DFT results

Formula; Space group; Case; Theory; Remark; Result; expt.
AgLaCuGa₂; I4̄m2, #119; at the lattice parameters of MgLaCuGa₂; GGA-PBEsol; -; "average DOS within approximately ±0.2 eV of the Fermi level 0.768 states/eV per atom; Drude ħω_p (rms average over x, y and z) 4.895 eV; intraband plasma frequency ωp (E ∥ ab) 4.691 eV; unscreened plasma frequency along c 5.279 eV; ⟨ρλ⟩ (orientational average) 11.99 10⁻¹⁶ Ω m²; in-plane ρλ product 12.90 10⁻¹⁶ Ω m²"; -
TiNbRu₄Al₂; Pmm2, #25; -; LAK; -; average DOS within approximately ±0.2 eV of the Fermi level 0.651 states/eV per atom; -
Ag3BiSe4; P-43m; -; WC; -; average DOS within approximately ±0.2 eV of the Fermi level 0.608 states/eV per atom; -
VAu₂; I4/mmm, #139; -; TPSS; not the ground state; "average DOS within approximately ±0.2 eV of the Fermi level 0.957 states/eV per atom; average Fermi velocity 2.432 10⁵ m/s; spin polarization around the Fermi energy 67.96 %; largest local magnetic moment (spin contribution) 1.730 Bohr magnetons"; -
LaHgS₂; Pmma, #51; at the lattice parameters of LaAuS₂; GGA-PBEsol; -; average DOS within approximately ±0.2 eV of the Fermi level 0.628 states/eV per atom; -
RhNiAs; F-43m; -; GGA-PBEsol; -; "average DOS within approximately ±0.2 eV of the Fermi level 0.607 states/eV per atom; average Fermi velocity 4.145 10⁵ m/s; Drude ħω_p (rms average over x, y and z) 5.209 eV; ⟨ρλ⟩ (orientational average) 11.00 10⁻¹⁶ Ω m²"; -
TiN; -; -; r²SCAN; -; "average DOS within approximately ±0.2 eV of the Fermi level 0.405 states/eV per atom; average Fermi velocity 7.306 10⁵ m/s; Drude ħω_p (rms average over x, y and z) 7.867 eV; ⟨ρλ⟩ (orientational average) 5.988 10⁻¹⁶ Ω m²"; plasma energy 7 eV
CdBiP; I212121; -; vdW-DF3-opt1; -; average DOS within approximately ±0.2 eV of the Fermi level 0.044 states/eV per atom; -
fluorite-type AuAl₂; -; (001) in-plane biaxial strain of +2.4%; r²SCAN+SOC; -; "average DOS within approximately ±0.2 eV of the Fermi level 0.286 states/eV per atom; average Fermi velocity 10.55 10⁵ m/s"; -
NbPd6Sb; P4/mmm; -; r²SCAN; -; average DOS within approximately ±0.2 eV of the Fermi level 0.548 states/eV per atom; -
CaZn₃Ga; I4mm, #107; at the lattice parameters of SrZn₃Ga; HISS+SOC; -; average DOS within approximately ±0.2 eV of the Fermi level 0.346 states/eV per atom; -
LuAl₂Si₂; P3̄m1, #164; -; GGA-PBEsol; -; average DOS within approximately ±0.2 eV of the Fermi level 0.292 states/eV per atom; -
MgLaAg₂; Fm3̄m, #225; -; GGA-PBEsol; -; "average DOS within approximately ±0.2 eV of the Fermi level 0.883 states/eV per atom; average Fermi velocity 4.179 10⁵ m/s; Drude ħω_p (rms average over x, y and z) 4.894 eV; ⟨ρλ⟩ (orientational average) 9.188 10⁻¹⁶ Ω m²"; -
Ti6O; P-31m; -; WC; -; average DOS within approximately ±0.2 eV of the Fermi level 0.774 states/eV per atom; -
SrAlSi; Cmcm, #63; at the lattice parameters of CaAlSi; GGA-PBEsol; -; "average DOS within approximately ±0.2 eV of the Fermi level 0.513 states/eV per atom; Drude ħω_p (rms average over x, y and z) 4.237 eV; ⟨ρλ⟩ (orientational average) 15.05 10⁻¹⁶ Ω m²"; -
HfPtSe₃Te; P3m1, #156; -; LDA (VWN); -; average DOS within approximately ±0.2 eV of the Fermi level 0.157 states/eV per atom; -
TaWMo₂N₄; P3̄m1, #164; -; LDA; -; average DOS within approximately ±0.2 eV of the Fermi level 0.328 states/eV per atom; -
TaMo₅; Cmmm, #65; (001) in-plane biaxial strain of +1%; HSE; -; "average DOS within approximately ±0.2 eV of the Fermi level 0.406 states/eV per atom; strain energy Es 4.111 meV per atom; average in-plane stress (tensile positive) 4.322 GPa"; -
Mg₂Cu₃Sb; P3̄m1, #164; -; r²SCAN; -; "average DOS within approximately ±0.2 eV of the Fermi level 0.262 states/eV per atom; Drude ħω_p (rms average over x, y and z) 6.077 eV; intraband plasma frequency ωp (E ∥ ab) 5.532 eV; unscreened plasma frequency along c 7.041 eV; ⟨ρλ⟩ (orientational average) 13.21 10⁻¹⁶ Ω m²; in-plane ρλ product 15.63 10⁻¹⁶ Ω m²"; -
HgP₂; P6₃/mmc, #194; at 4 GPa; TASK; -; average DOS within approximately ±0.2 eV of the Fermi level 0.053 states/eV per atom; -
NaAuZn2Sn; I4mm; -; HISS; -; average DOS within approximately ±0.2 eV of the Fermi level 0.374 states/eV per atom; -
BaMn₂Sn₂; I4/mmm, #139; [100]–[001] shear strain: +2.25%; GGA-PBEsol; -; "average DOS within approximately ±0.2 eV of the Fermi level 0.357 states/eV per atom; largest local magnetic moment (spin contribution) 3.584 Bohr magnetons"; -
CoVO3; R-3; -; LDA; -; "average DOS within approximately ±0.2 eV of the Fermi level 0.951 states/eV per atom; spin polarization around the Fermi energy -99.92 %; largest local magnetic moment (spin contribution) 2.202 Bohr magnetons"; -
Cu₂CdSnSeSTe₂; Cm, #8; -; AM05; -; average DOS within approximately ±0.2 eV of the Fermi level 0.073 states/eV per atom; -
ZrNi₆Al; P4/mmm, #123; -; HISS; -; average DOS within approximately ±0.2 eV of the Fermi level 0.395 states/eV per atom; -
Ti₃ZnCo₂; P4/mmm, #123; -; HSE; -; "average DOS within approximately ±0.2 eV of the Fermi level 0.687 states/eV per atom; C11 93.87 GPa; C12 277.8 GPa; C13 146.7 GPa; C33 179.3 GPa; C44 66.19 GPa"; -
Pd₂NiSn₄; R3̄m, #166; -; optB86b-vdW; -; average DOS within approximately ±0.2 eV of the Fermi level 0.387 states/eV per atom; -
PtPd; P6̄m2, #187; -; AM05; -; "average DOS within approximately ±0.2 eV of the Fermi level 2.007 states/eV per atom; average Fermi velocity 2.796 10⁵ m/s; E − E(CuPt-type) 52.36 meV per atom"; -
Sn₅Ge₂Si₃; R3m, #160; at 2 GPa; r²SCAN; -; average DOS within approximately ±0.2 eV of the Fermi level 0.125 states/eV per atom; -
MgZr2Al; P4/mmm; -; r²SCAN; -; "average DOS within approximately ±0.2 eV of the Fermi level 0.819 states/eV per atom; average Fermi velocity 3.300 10⁵ m/s; Drude ħω_p (rms average over x, y and z) 4.060 eV; intraband plasma frequency ωp (E ∥ ab) 4.429 eV; unscreened plasma frequency along c 3.197 eV; ⟨ρλ⟩ (orientational average) 12.01 10⁻¹⁶ Ω m²"; -
TaRhCu₄; F4̄3m, #216; -; HSE; -; average DOS within approximately ±0.2 eV of the Fermi level 0.132 states/eV per atom; -
VHfS4; P-6m2; -; HSE06+D3(BJ); -; "average DOS within approximately ±0.2 eV of the Fermi level 0.080 states/eV per atom; spin polarization around the Fermi energy 57.06 %; largest local magnetic moment (spin contribution) 1.180 Bohr magnetons"; -